Computed values

Formula	System	Functional	Remark	Indium 3d core-level binding energy minus its mean value in the film without defects [eV]
low-density amorphous InGaZnO4 (4.75 g/cm³)	In atom (with a share of the trapped electrons; neighbours O at 2.01, 2.19 and 2.31 Å; nearest metal In at 2.72 Å; 2.7 Å from the defect) at interstitial H (charge -1; as a hydroxyl; nearest metals Zn at 2.6 Å, Zn at 2.6 Å, In at 2.7 Å, Ga at 2.8 Å and Ga at 3.1 Å)	HSE06 ΔSCF on r2SCAN geometries	not checked against measurements; a learned potential made the glass; metals trap two of the electrons, and in HSE06 such forms are almost never as stable as charge +1; without the cell's charged background, about 0.2 eV higher per unit of positive charge	-0.04